Simulation summary

With rev-vdW-DF2, we obtain for the reaction Ir(cyclo[C(CHCH3)CHCHCHCH])* → Ir* + cyclo[C(CHCH3)CHCHCHCH]* on Ir(111) a length of the breaking Ir-C bond in the transition state of 2.68 angstrom, a magnitude of the imaginary vibrational wavenumber at the saddle point, slab kept rigid of 74 cm⁻¹, a Bader charge on the adsorbate in the transition state (net) of -0.26 e and a ZPE correction to Ea,fwd of -0.08 eV.
With rev-vdW-DF2, we obtain for splitting of Ir(C2H4)(CO)3* into Ir(CO)3* + C2H4* on the mixed aluminum/iridium-terminated IrAl(110) surface (remark: the barrier may be too low, as DFT didn't follow the whole path; the barrier may be far too high, as the path may not begin at the reactant's lowest pose) a length of the breaking Ir-C bond in the transition state of 2.81 angstrom, a magnitude of the imaginary vibrational wavenumber at the saddle point, slab kept rigid of 46 cm⁻¹, a Bader charge on the adsorbate in the transition state (net) of -0.89 e and a ZPE correction to Ea,fwd of -0.05 eV.
Calculations on Ir(C2H4)(a) → Ir(a) + C2H4(a) on the Si-terminated IrSi(011) slab (bulk axes b < a < c) with rev-vdW-DF2 yield a length of the breaking Ir-C bond in the transition state of 3.49 angstrom, a magnitude of the imaginary vibrational wavenumber at the saddle point, slab kept rigid of 18 cm⁻¹, a Bader charge on the adsorbate in the transition state (net) of -1.05 e and a ZPE correction to Ea,fwd of -0.04 eV.